Calculated properties

hybrid DFT (HSE06) gives a vacancy–Hf defect pair (VLa–HfLa) in hexagonal lanthana (P-3m1) (at the lowest point of the migration energy curve) (remark: a rival form or path lies close; not checked against measurements) a relaxation volume (charge state -2, electron reservoir at the VBM) of 0.3 Å3 and a relaxation volume (charge state -2, electron reservoir at the CBM) of -1.4 Å3.